Calculated properties

* Cs2F4Sr in I4/mmm: r²SCAN+D4 (remark: without LO-TO splitting) highest phonon wavenumber at q = 0 (without LO–TO splitting) 377 1/cm
* CdMg3Zn in Imm2: PBEsol volume per atom 21 Å3/atom